Calculated properties

[r2SCAN] tetragonal BaAgIn2Pb [I4mm]: reflectance (450 nm) = 64 %, reflectance (550 nm) = 58 %, reflectance (633 nm) = 61 %, reflectance (650 nm) = 63 %
[r2SCAN] orthorhombic CuAgIn [Pnma]: reflectance (450 nm) = 72 %, reflectance (550 nm) = 73 %, reflectance (633 nm) = 73 %, reflectance (650 nm) = 73 %
[r2SCAN] La2Ag3Al5 [P-4m2]: reflectance (450 nm) = 59 %, reflectance (550 nm) = 66 %, reflectance (633 nm) = 63 %, reflectance (650 nm) = 62 %
[r2SCAN] orthorhombic Sc3Pd4Sn4 [Immm]: reflectance (450 nm) = 48 %, reflectance (550 nm) = 52 %, reflectance (633 nm) = 52 %, reflectance (650 nm) = 51 %